When a free-standing 2.16 nm diameter [100] nanowire of Al3Sc in Pm-3m (88 atoms per repeat, as Al66Sc22) is calculated with PBEsol on rescaled r2SCAN geometries (remark: this method missed its lab check on elements' work functions), the work function is 3.92 eV. When missing O atom with 2 H atoms added, near the boundary of amorphous HfO₂ on amorphous In₂O₃ (d_int = 2.4 Å (in a-In₂O₃, from interface #1)) is calculated with HSE06 hybrid DFT (remark: one site in one model; the passivant doesn't stay bonded at the defect), the net spin moment (charge state +4) is 0.00 μB. When the gas-phase ion-pair formation e⁻ + GaH(OtBu) → GaH⁻ + OtBu⁺ (rearranged) + e⁻ is calculated with B2GP-PLYP-D3(BJ)//ωB97X-D3(BJ) (remark: not checked against measurements), the thermochemical threshold energy at 0 K is 8.31 eV. We ran r2SCAN+rVV10//rev-vdW-DF2 on AlClF₂ adsorbed on Al-terminated γ-TiAl(110) (remark: the same calculation in rev-vdW-DF2 missed its lab check; the slab's lower magnetic state isn't used) and found that its adsorption energy (negative if bound) is -2.47 eV and its formation energy (against Al(s), HCl(g), HF(g) and H2(g)) is -6.05 eV. We ran ωB97M-V//r2SCAN+rVV10 on the ligand transfer F* + Ga(NMe2)3 → NMe2* + GaF(NMe2)2, which hands NMe2 to a top Hf atom (originally bonded to 5 F and 1 O) on amorphous-phase HfO₂, θ(F) = 6.7 nm⁻² (in-plane supercell area: 1.19 nm2) (remark: r2SCAN+rVV10 missed its lab check on barriers; a higher saddle may lie on the way; a lower path may exist; one patch of a glass that a learned potential made; the product has a lower form; the surface is metastable, as it has a lower form) and found that its overall barrier (largest rise from any state to a later one, desorption included) is 2.92 eV. We ran harmonic transition-state theory on RPBE//rev-vdW-DF2 on SiHCl₃* dissociation to SiHCl₂* + Cl* at the (111) surface of copper (remark: the reactant is unbound in this method, so this means little) and found that its log10 of the forward rate constant in s⁻¹ (200 °C) is 0.4, its log10 of the forward rate constant in s⁻¹ (300 °C) is 2.6 and its log10 of the forward rate constant in s⁻¹ (400 °C) is 4.1. We ran r2SCAN + T-matrix and Boltzmann transport on Sb on the Ga site in ZnInGaO₄ in R3m, No. 160 (ordered model, q = 0, defect density 1e20 cm⁻³, orientational average) (remark: this method missed its lab check; the real, disordered material conducts heat much less well; rough, as an atom is too loosely held to be harmonic) and found that its lattice thermal conductivity at 300 K (with only the defect's mass change) is 23.8 W/(m K) and its lattice thermal conductivity at 300 K (with only the defect's force-constant change) is 14.7 W/(m K). We ran HSE06 hybrid DFT on an O atom (bonded to 2 Si at 1.61 to 1.62 Å with an angle of 157°; 4.7 Å into the amorphous SiO2 from the interface) in a stack of SiO₂ on Si₀.₇₅Ge₀.₂₅(001) biaxially strained to the Si lattice constant (remark: one small model of the interface; the alloy is an ordered stand-in) and found that its intrinsic-atomic-orbital (IAO) charge of O (ground state) is -0.92 e. When Si on P's site in zinc-blende BP in F-43m (charge -1, no free-carrier scattering, 1e20 defects/cm³) is calculated with PBEsol (partly with r2SCAN force constants) + T-matrix and Boltzmann transport (remark: the same calculation in r2SCAN missed its lab check on dopants that give free carriers; the change in the bonds probably reaches beyond the atoms calculated), the mean phonon-defect scattering rate from the force-constant change alone (1.5 THz) is 0.0018 ns⁻¹, the mean phonon-defect scattering rate from the force-constant change alone (2 THz) is 0.0057 ns⁻¹, the mean phonon-defect scattering rate from the force-constant change alone (3 THz) is 0.030 ns⁻¹, the mean phonon-defect scattering rate from the force-constant change alone (4 THz) is 0.11 ns⁻¹, the mean phonon-defect scattering rate from the force-constant change alone (6 THz) is 2.1 ns⁻¹ and the mean phonon-defect scattering rate from the force-constant change alone (8 THz) is 12 ns⁻¹. When a Ga atom (neighbours O at 1.82, 1.83, 1.86 and 1.90 Å; nearest metal Ga at 3.10 Å; 4.42 Å from the defect) at an O vacancy holding one H (charge 0; as H on metal; the missing O was bonded to 2 Ga and 1 Zn; nearest metals Ga at 1.6 Å, Ga at 1.9 Å, Zn at 2.5 Å, Zn at 3.0 Å and Zn at 3.3 Å) in amorphous Ga-Zn mixed oxide with a molar Ga-to-Zn ratio of 1:1 is calculated with HSE06 on r2SCAN geometries (remark: not checked against measurements; a learned potential made the glass; this method's Ga and In couplings were 30 to 70% too small in two measured radicals; the isotropic part lacks core polarization; this form is never the stable one in HSE06), the isotropic ⁶⁹Ga hyperfine coupling is 20.5 MHz, the principal ⁶⁹Ga hyperfine value (smallest in size) is 19.2 MHz, the principal ⁶⁹Ga hyperfine value (middle in size) is 19.5 MHz and the principal ⁶⁹Ga hyperfine value (largest in size) is 22.8 MHz. When the electron-induced dipolar dissociation of gaseous InCl₂I into Cl⁻ and InClI⁺ is calculated with r2SCAN-D4//ωB97X-D3(BJ) (remark: not checked against measurements), the thermochemical threshold energy at 0 K is 7.83 eV. When the conversion of the adsorbed aluminum complex Al(acac)(CH₃) to Al(CH₃)* and acac* on CoAl(110) terminated by a plane of aluminum and cobalt atoms (acac: acetylacetonate) is calculated with harmonic transition-state theory on rev-vdW-DF2 (remark: this method missed its lab check on barriers; the program warned about an electronic state; the saddle has no imaginary mode on a rigid slab; DFT didn't follow the whole path), the log10 of the forward rate constant in s⁻¹ (200 °C) is 5.0, the log10 of the forward rate constant in s⁻¹ (300 °C) is 6.5 and the log10 of the forward rate constant in s⁻¹ (400 °C) is 7.6. When an isolated pair of neutral Sn and Hg atoms (lowest electronic state found, spin-unrestricted) is calculated with scalar-relativistic r2SCAN, the expectation value of S² (1.5 Å apart) is 2.01, the expectation value of S² (1.6 Å apart) is 2.01, the expectation value of S² (1.8 Å apart) is 2.01, the expectation value of S² (2 Å apart) is 2.01, the expectation value of S² (2.2 Å apart) is 2.01 and the expectation value of S² (2.4 Å apart) is 2.01. We ran B2GP-PLYP-D3(BJ)//ωB97X-D3(BJ) on the gas-phase dissociative ionization e⁻ + Ru(CO)3(thf) → Ru(CO)2(thf)⁺ + CO + 2 e⁻ (thf: tetrahydrofuran) (remark: not checked against measurements) and found that its thermochemical threshold energy at 0 K is 8.49 eV. We ran scalar-relativistic MP2 on an isolated pair of neutral V and Pd atoms (lowest electronic state found, relative to the separate atoms) (remark: not checked against measurements; less sure, as one determinant describes the pair poorly) and found that its interaction energy (1.8 Å apart) is -0.042 eV and its interaction energy (2 Å apart) is -1.492 eV. When polar orthorhombic (Pca21) Hf₀.₅Zr₀.₅O₂ with Bi on 12.5% of the cation sites and compensating vacancies on 3.12% of the O sites (zero stress, one Hf₁₄Zr₁₄Bi₄O₆₂ SQS supercell, coherent switching path through the t-phase) is calculated with r2SCAN+rVV10, the mean travel of the anions relative to the cations is 0.474 Å and the effective charge of an anion over its travel is -1.90 e. We ran r2SCAN+rVV10 on an N atom (in C5H9N2, which has no bond to the surface; bonded to 3 C; one of 2 alike) of reacted 1,3-dimethylimidazol-2-ylidene (turned into C5H9N2 (with H from the slab, with no bond to the surface)) on (111) face of TiN with a full O adlayer, one-third H-capped, occupying the positions of the missing next N layer (θ = 1.08 nm⁻²) (remark: an idealized termination; other products may be lower) and found that its shortest bond length N-C is 1.33 Å, its longest bond length N-C is 1.45 Å and its height above the adsorbate-free surface's top heavy atom is 2.5 Å. We ran scalar-relativistic LDA on an isolated pair of neutral Ag and Pb atoms (lowest electronic state found, relative to the separate atoms) (remark: not checked against measurements) and found that its interaction energy (0.9 Å apart) is 508.8 eV, its interaction energy (1 Å apart) is 323.0 eV and its interaction energy (1.1 Å apart) is 209.3 eV. We ran DFT-LDA on polar orthorhombic (Pca21) HfO₂ with Nb on 6.25% of the cation sites and N on 3.12% of the anion sites (zero stress, single Hf₃₀Nb₂O₆₂N₂ SQS, single domain, axis 1 ∥ long axis, axis 3 ∥ P (fluorite reference)) (remark: not checked against measurements) and found that its piezoelectric constant d33 is -2.1 pm/V, its piezoelectric constant d31 is -2.0 pm/V, its piezoelectric constant d32 is -2.0 pm/V, its piezoelectric constant d15 is -2.3 pm/V, its piezoelectric constant d24 is 8.2 pm/V and its piezoelectric constant d33,f of a clamped film (along c) is -3.47 pm/V. We ran r2SCAN meta-GGA on a Zn atom (bonded to 4 O; 2.49 Å from the defect) at an O vacancy (charge +2; the missing O was bonded to 4 Zn; nearest metals Zn at 2.4 Å, Zn at 2.5 Å, Zn at 2.5 Å, Zn at 2.6 Å and Zn at 2.8 Å) in amorphous In-Zn oxide (In:Zn = 1:3) (remark: not checked against measurements; a learned potential made the glass; without the cell's charged background, about 0.2 eV higher per unit of positive charge; with the core hole its sign may differ) and found that its initial-state Zn 1s binding-energy shift (relative to its element's mean in the defect-free film) is 0.69 eV and its initial-state Zn 1s binding-energy shift (relative to the same atom without the defect) is 0.74 eV. We ran binary-encounter-Bethe (BEB) theory on Hartree-Fock orbitals with an ωB97M-V threshold on gaseous MgClBr (name: bromochloromagnesium) (remark: not checked against measurements) and found that its peak total electron-impact ionization cross section is 9.90 Å² and its electron energy at the peak of the ionization cross section is 60 eV. We ran transition-state theory on ωB97M-V//r2SCAN+rVV10 on tetraisopropoxohafnium adsorbed on non-crystalline Si₃N₄ with 4.3 surface NH₂ and 4.3 surface NH per square nanometer (2.33 nm² periodic slab model) (remark: not checked against measurements; one patch of a glass that a learned potential made; the slab has a lower form) and found that its Arrhenius activation energy of molecular desorption (250 °C) is 2.20 eV, its log10 of the rate constant of molecular desorption in s⁻¹ (150 °C) is -2.8, its log10 of the rate constant of molecular desorption in s⁻¹ (250 °C) is 2.3, its log10 of the rate constant of molecular desorption in s⁻¹ (350 °C) is 5.7 and its log10 of the rate constant of molecular desorption in s⁻¹ (450 °C) is 8.1. We ran PBEsol on HSE06 geometries on a H interstitial adjacent to F on the O site in baddeleyite (ZrO₂) (charge +1, spin 1/2, on the O site with 3 Zr at a mean 2.09 Å, about C1 symmetry, nucleus: Zr with 7 O at 2.05 to 2.25 Å, 3.34 Å from the atom with the most spin) (remark: this charge is never the stable one) and found that its net spin on the atom (in its Voronoi cell) is 0.037 electrons. When AlH₂(N(CH₃)₂)/Mo(110) is calculated with optB88-vdW//rev-vdW-DF2 (remark: the same calculation in rev-vdW-DF2 missed its lab check), the adsorption energy (negative if bound) is -3.07 eV and the formation energy (against Al(s), CH4(g), NH3(g) and H2(g)) is -0.92 eV.